Calculated properties

- Hf5CuSn3 (P6_3/mcm): DFT-r2SCAN E_f -0.4 eV atom⁻¹
- Rb2LiPS4 (P4_2/nnm): r2SCAN+rVV10 E_f -1.1 eV atom⁻¹